At the r2SCAN+rVV10 level, L12 Pt3Zn (111) (slab thickness = 4.5 Å) shows an average DOS within approximately ±0.2 eV of the Fermi level of 0.915 states/eV per atom.
According to DFT-PBEsol, the (11-20) surface of HfNbCN [R3m] (4.8 Å film) (remark: doubtful) has an average DOS within approximately ±0.2 eV of the Fermi level of 0.436 states/eV per atom.
At the DFT (LDA) level, the (110) surface of TaVC2 [P4/mmm] (10.8 Å film) shows an average DOS within approximately ±0.2 eV of the Fermi level of 0.534 states/eV per atom.
At the DFT-PBE level, a (111) film of Ag3In (about 10 Å thick, with Au for the outermost In) (remark: doubtful) shows an average DOS within approximately ±0.2 eV of the Fermi level of 0.404 states/eV per atom.
According to DFT-PBEsol, a (010) film of Zn2Al3 (about 14 Å thick ({110} on the underlying cubic axes), with Sn for the outermost Al) has an average DOS within approximately ±0.2 eV of the Fermi level of 0.332 states/eV per atom.
At the DFT-PBE level, VGeSi [F222] shows an average DOS within approximately ±0.2 eV of the Fermi level of 0.620 states/eV per atom.
According to DFT (LDA), the (10-10) surface of eta-MgZn2 [P63/mmc] (13.4 Å film) has an average DOS within approximately ±0.2 eV of the Fermi level of 0.318 states/eV per atom.
According to DFT-PBE, the (100) surface of SrNi2As2 [I4/mmm] (4.2 Å film) has an average DOS within approximately ±0.2 eV of the Fermi level of 0.751 states/eV per atom.
According to optB86b-vdW, the (001) surface of Ru2Si [Pnma] (11.1 Å film) has an average DOS within approximately ±0.2 eV of the Fermi level of 0.846 states/eV per atom.
At the DFT-PBEsol level, rutile molybdenum(IV) oxide (100) (slab thickness = 11.7 Å) shows an average DOS within approximately ±0.2 eV of the Fermi level of 0.541 states/eV per atom, a spin polarization P close to the Fermi level of 1.80 % and a highest spin magnetic moment among all atomic sites of 1.712 μB.
At the AM05 level, the (10-10) face of platinum ditelluride (PtTe2) [P-3m1] (slab thickness = 10.5 Å) shows an average DOS within approximately ±0.2 eV of the Fermi level of 0.390 states/eV per atom.
According to DFT-PBE, Cu2 Hg1 Zn1 [Pmmm] has an average DOS within approximately ±0.2 eV of the Fermi level of 0.243 states/eV per atom and a mean carrier speed at the Fermi energy of 11.89 10⁵ m/s.
At the RPBE level, Ge3 Sn1 [R3m] shows an average DOS within approximately ±0.2 eV of the Fermi level of 0.070 states/eV per atom.
At the WC level, L10 iron platinum (110) [P4/mmm] (slab thickness = 7.6 Å) shows an average DOS within approximately ±0.2 eV of the Fermi level of 1.064 states/eV per atom and a highest spin magnetic moment among all atomic sites of 3.166 μB.
According to DFT-PBE, face-centered cubic elemental magnesium (001) (slab thickness = 6.8 Å) has an average DOS within approximately ±0.2 eV of the Fermi level of 0.626 states/eV per atom.
At the DFT-PBE level, N3 Ti2 Zr1 (110) [I4/mmm] (slab thickness = 4.4 Å) shows an average DOS within approximately ±0.2 eV of the Fermi level of 0.400 states/eV per atom.